Computed values

I2SSb2Se in Pm, No. 6, 2D sheet, thickness of 3 layers
functional: TASK
CBM effective mass: 0.37 mₑ

CaSn2Bi2 in Cmcm
functional: PET-MAD-S 1.6 (machine-learned potential)
remark: doubtful: it relaxed to a cell whose proportions differ from the given one's by over 8%
V/N: 29.7 Å³/atom